| Formula | Symmetry | Case | Theory | Intragrain lattice thermal conductivity along a for a grain size of 100 nm [W/(m·K)] | κ$_L$ along b in a single 100 nm grain [W/(m·K)] | Intragranular κ$_{lat}$ along the c axis (grain size 100 nm) [W/(m·K)] |
|---|---|---|---|---|---|---|
| pyroxene SrCoGe$_2$O$_6$ | - | T/K = 600 | r2SCAN+U | 2.2 | 2.0 | 2.5 |
| Sr2ScAlS5 | Cmc2_1 | T = 300 K | DFT (r2SCAN) | 3.5 | 0.94 | 1.1 |
| magnesium silicon phosphide (MgSiP$_2$) | Pna2$_1$, no. 33 | T/K = 600 | DFT (r2SCAN) | 5.2 | 5.8 | 5.2 |
| ordered CdSe$_{0.5}$S$_{0.5}$ | P3m1, no. 156 | T/K = 300 | r2SCAN+rVV10 | 3.4 | 3.4 | 2.9 |
| Gd$_2$HfO$_5$ | Cmcm, no. 63 | T/K = 300 | DFT (r2SCAN) | 6.6 | 3.8 | 6.7 |
| PtP2S6 | C2 | at 300 K | r2SCAN+rVV10 | 6.9 | 6.8 | 1.6 |
| TmBi$_2$O$_4$I | P4/mmm, no. 123 | T/K = 600 | DFT (r2SCAN) | 3.0 | 3.0 | 0.58 |
| Ca$_2$TeO$_5$ | C2/c, no. 15 | T/K = 600 | DFT (r2SCAN) | 2.1 | 1.9 | 2.8 |
| ZnMn$_2$SnO$_6$ | R3, no. 146 | T/K = 600 | r2SCAN+U | 2.5 | 2.5 | 1.8 |
| AgPd$_2$(PO$_4$)$_2$ | Fddd, no. 70 | T/K = 600 | DFT (r2SCAN) | 2.9 | 1.5 | 2.0 |
| CaY4Si3O13 | P63 | at 300 K | DFT (r2SCAN) | 1.3 | 1.3 | 1.5 |
| MgMn$_2$V$_2$O$_8$ | Amm2, no. 38 | T/K = 600 | r2SCAN+U | 1.7 | 1.9 | 1.6 |